With DFT-r2SCAN, we obtain for neutral Va_{Au} (7-fold site) in Au3BiMg4 (space group #166) (32-atom supercell) a mean outward NN displacement Δr around the defect of -0.008 Å and a maximum host-atom displacement of 0.181 Å.